{"formula": "amorphous InGaZnO4 (cooled at 3 K/ps)", "case": "In atom (neighbours O at 2.12, 2.12, 2.19 and 2.20 Å; H at 1.81 Å; nearest metal Zn at 3.21 Å; 1.81 Å from the defect) at an O vacancy holding two H (charge 0; as two H on metals; the missing O was bonded to 3 Ga; nearest metals Ga at 1.6 Å, Ga at 2.1 Å, Ga at 2.8 Å, Ga at 2.9 Å and Zn at 3.3 Å)", "xc": "LAK ΔSCF on r2SCAN geometries", "remark": "not checked against measurements; a learned potential made the glass; includes a lasting rearrangement of the glass", "core-level In 3d binding-energy shift (relative to its element's mean in the defect-free film) [eV]": -0.19}